Simulation summary

With LAK on r2SCAN geometries, we obtain for an In atom (neighbours O at 2.08, 2.13, 2.18 and 2.24 Å; H at 1.80 Å; nearest metal Zn at 3.10 Å; 1.8 Å from the defect) at two interstitial H from a split H2 (charge 0; as one H on metal and a hydroxyl; the metals nearest to either H are In at 1.8 Å, Zn at 2.3 Å, In at 2.6 Å, In at 2.8 Å and In at 3.2 Å) in indium zinc oxide (amorphous, 5 In per 1 Zn) (remark: such values missed their lab check, which had only other elements; a learned potential made the glass) a quadrupole coupling constant C_Q of ¹¹⁵In of 233 MHz and an asymmetry parameter η of the electric field gradient tensor of 0.60.
Calculations on Cl2 adsorbed on bare hexagonal La2O3(0001) (coverage 0.83 per nm², intact) with HSE06-D3//r2SCAN+rVV10 (remark: not checked against measurements; partly dissociated, with a bond stretched by over 18%) yield an adsorption energy, negative when adsorption is favourable of -1.18 eV.
With HSE06 hybrid DFT, we obtain for near-interface In_Si–H complex in SiO2/Si(001) model 3 (3.4 Å deep in Si, measured from interface 1) (remark: one site in one model; the passivant doesn't stay bonded at the defect; its rebonding leaves an atom further out short of a bond; its depth differs with its charge) a net spin magnetic moment in charge state -2 of 0.00 μ_B.
With r2SCAN+rVV10, we obtain for the tetragonal phase of HfO2 (space group P42/nmc) with La substituting 12.5% of cation sites and charge-compensating vacancies on 3.12% of O sites, the dopants stacked in consecutive adjacent cation planes normal to the polar phase's a axis (fully relaxed Hf28La4O62 supercell) (remark: not checked against measurements; the tetragonal cell is distorted, and is tetragonal only on average) a shortest cell edge in the pseudocubic setting of 5.118 Å, an intermediate-length cell edge in the pseudocubic setting of 5.168 Å and a largest pseudocubic lattice parameter of 5.175 Å.